DFT results

At the r2SCAN+rVV10 level, Cs<sub>2</sub>Au [R3m] shows a theoretical band gap of 0.0 eV.
According to r2SCAN, Ba<sub>2</sub>PdC<sub>4</sub> [I4/mmm] has a theoretical least direct gap of 0.57 eV.
According to r2SCAN, MnB3 [C2/m] has a density of 4.79 g/cm³, a cohesive energy of 5.62 eV/atom and a states at Fermi level of 0.169 per eV per atom.
At the r2SCAN level, the Pt<sub>7</sub>Al (101) surface [P4/mbm] shows a surface energy of 1.9 J/m².
According to HSEsol, HgTe<sub>2</sub> [P3<sub>2</sub>21] has a theoretical band gap of 1.4 eV.
At the r2SCAN+rVV10 level, AlGeSe [P-3m1] shows a volume of 24 Å³ per atom.
At the r2SCAN+rVV10 level, Be<sub>6</sub>HgH<sub>12</sub> [R-3] shows a density of 2.44 g/cm³, an energy above competing phases of 41 meV/atom and a cohesive energy of 2.79 eV/atom.
At the a learned potential, on a structure that the potential relaxed and DFT didn't level, Ca10NdPd10F63 [P3] shows a volume by a learned potential, on a structure that it relaxed and DFT didn't of 14.03 Å³ per atom, a formation energy by a learned potential, on a structure that it relaxed and DFT didn't of -2.470 eV per atom and an energy above rivals by a learned potential, on a structure that it relaxed and DFT didn't of 20 meV per atom.
At the r2SCAN level, Ti7Rh10Ga3 [C2/m] shows a net magnetic moment of 0.0 μB per atom.
At the HSE06 level, CsAgHfS<sub>3</sub> [Cmcm] shows a volume of 26 Å³ per atom.
At the r2SCAN+rVV10 level, the Rh<sub>2</sub>RuS<sub>4</sub> (13-1) surface [C2/m] shows a work function of 5.2 eV.
At the r2SCAN level, the Ti<sub>7</sub>N<sub>8</sub> (100) surface [Fm-3m] shows a surface energy of 1.4 J/m².
At the r2SCAN level, ordered Sn<sub>0.75</sub>Ge<sub>0.25</sub>O<sub>2</sub> [C2/c] shows a formation energy of -1.8 eV per atom.
According to the study of doping limits (r2SCAN+rVV10, against HSE06's band edges), ordered WSe<sub>0.5</sub>S<sub>1.5</sub> [Pbcm] has a n-type doping limit below the conduction-band bottom of -0.98 eV.
According to G0W0 with spin-orbit coupling, Pd<sub>2</sub>S<sub>3</sub> [Pmmn] has a theoretical band gap of 0.8 eV.
At the r2SCAN level, Co<sub>3</sub>Ni<sub>4</sub> [I4/mmm] shows a density of 9.22 g/cm³, an energy above competing phases of 19 meV/atom, a cohesive energy of 4.69 eV/atom and a states at Fermi level of 0.88 per eV per atom.
According to r2SCAN+rVV10, RbGa<sub>2</sub>Ge [I4/mmm] has a density of 3.81 g/cm³, an energy above competing phases of 128 meV/atom and a cohesive energy of 2.82 eV/atom.
According to RPBE, the Cu<sub>3</sub>HgSe<sub>4</sub> (110) surface [P-43m] has an adsorption energy of H by RPBE of -0.23 eV, an adsorption energy of CO by RPBE of -0.29 eV and an adsorption energy of H less that of CO by RPBE of 0.06 eV.
According to HSE06, CrGeTeO8 [C2221] has a theoretical least direct gap of 3.50 eV and a theoretical band gap with spin-orbit coupling of 3.43 eV.
At the r2SCAN level, hafnium carbodiimide [Pbcn] shows a density of 3.80 g/cm³, an energy above competing phases of 27 meV/atom and a cohesive energy of 6.46 eV/atom.
At the derived from HSE06, and from the study of doping limits (r2SCAN, against HSE06's band edges) level, CaMg9Si10As20 [P21] shows a span between the two doping limits of 0.70 eV.
At the r2SCAN level, BiNb<sub>5</sub>O<sub>15</sub> [P-1] shows a formation energy of -2.5 eV per atom.
At the HSEsol level, La<sub>4</sub>Er<sub>2</sub>O<sub>9</sub> [C2/m] (remark: 4f levels left out) shows a theoretical least direct gap of 5.09 eV and a theoretical band gap with spin-orbit coupling of 4.78 eV.
According to HSE06, Na<sub>6</sub>LiAl<sub>3</sub>Ge<sub>2</sub>O<sub>12</sub> [P1] has a theoretical least direct gap of 4.68 eV and a theoretical band gap with spin-orbit coupling of 4.62 eV.